Simulation summary

| formula | case | method | remark | 0/-2 thermodynamic transition level with respect to the VBM of bixbyite In₂O₃ [eV] |
|---|---|---|---|---|
| interstitial O near the interface of amorphous Al2O3 on bixbyite In2O3(001) | 0.4 Å into the amorphous Al2O3 from interface 2, bonded to 2 Al + 1 In at charge +2, bonded to 4 Al at charge -2 | TASK | one site in one model; the defect moves or rebonds away from this site; its depth differs with its charge; the same calculation in HSE06 missed its lab check | 1.63 |